Simulation summary

Within r2SCAN+rVV10//rev-vdW-DF2, C adatom overlayer on Ir(100) (1.19 nm² of surface per periodic cell) (remark: the surface itself rearranges; lies above a mixture of thinner and denser layers in rev-vdW-DF2) is found to have a mean energy of formation per adsorbate from CH4(g) and H2(g) at 8.4 per nm² of 1.45 eV and a mean energy of formation per adsorbate from CH4(g) and H2(g) at 11.8 per nm² of 1.84 eV. Within r2SCAN+rVV10//rev-vdW-DF2, θ-CuAl2(101) (Al/Cu termination) with an OH adlayer (1.41 nm² of surface per periodic cell) (remark: not checked against measurements) is found to have a mean energy of formation per adsorbate from H2O(g) and H2(g) at 0.7 per nm² of -1.37 eV. Within rev-vdW-DF2, BH on Rh(100) (1.16 nm² of surface per periodic cell) is found to have a mean energy of formation per adsorbate from BH3(g) and H2(g) at 0.9 per nm² of -2.48 eV, a mean energy of formation per adsorbate from BH3(g) and H2(g) at 2.6 per nm² of -2.44 eV, a mean energy of formation per adsorbate from BH3(g) and H2(g) at 5.2 per nm² of -2.39 eV, a mean energy of formation per adsorbate from BH3(g) and H2(g) at 7.7 per nm² of -2.32 eV, a mean energy of formation per adsorbate from BH3(g) and H2(g) at 10.3 per nm² of -2.23 eV and a mean energy of formation per adsorbate from BH3(g) and H2(g) at 13.8 per nm² of -2.13 eV. Within r2SCAN+rVV10//rev-vdW-DF2, an adlayer of Cp on Al/Cu-terminated η2-CuAl(001) (axes b < c < a) (1.48 nm² of surface per periodic cell) (remark: not checked against measurements) is found to have a mean energy of formation per adsorbate from CH4(g) and H2(g) at 0.7 per nm² of 5.50 eV, a mean energy of formation per adsorbate from CH4(g) and H2(g) at 1.4 per nm² of 5.60 eV, a mean energy of formation per adsorbate from CH4(g) and H2(g) at 2.0 per nm² of 5.62 eV, a mean energy of formation per adsorbate from CH4(g) and H2(g) at 2.7 per nm² of 5.66 eV, a mean energy of formation per adsorbate from CH4(g) and H2(g) at 3.4 per nm² of 5.90 eV and a mean energy of formation per adsorbate from CH4(g) and H2(g) at 4.1 per nm² of 6.04 eV.